[ωB97M-V//r²SCAN+rVV10] amorphous SiO2 with a methylated surface, used as a model of SiOCH, having 2.8 Si-CH3 and 1.4 OH per square nanometer, reaction [C4H12NSi]* + Ru(C6H6)(chd) → [C4H12NSi]Ru(C6H6)* + chd (Ru(C6H6)(chd) = (benzene)(1,3-cyclohexadiene)ruthenium) at a full inhibitor layer of bis(dimethylamino)dimethylsilane (bound by SiMe2(NMe2)2 + H* → SiC4H12N* + C2H7N; 0.7 per nm²), simulation cell cross-section 1.45 nm² (remark: not checked against measurements; from a constrained structure, not a true saddle; one patch of a glass that a learned potential made; the products lie above the transition state; the slab may have a lower form): apparent activation energy relative to the separated reactants = 1.62 eV
[optB88-vdW//r²SCAN+rVV10] Ru (0001), bare, reaction Ru(cymene)(chd) → C16H21Ru* + H* (by C-H scission; Ru(cymene)(chd) = (1,3-cyclohexadiene)(p-cymene)ruthenium) at a full inhibitor layer of bis(dimethylamino)dimethylsilane (bound by SiMe2(NMe2)2 → SiC6H17N2* + ½ H2; 1.9 per nm²), simulation cell cross-section 1.57 nm² (remark: not checked against measurements; an unconfirmed saddle; the inhibitors move aside, over an unknown barrier): apparent activation energy relative to the separated reactants = 1.35 eV, activation barrier from the adsorbed state = 2.31 eV, ETS(inhibited) − ETS(uninhibited), each at its best site = 3.09 eV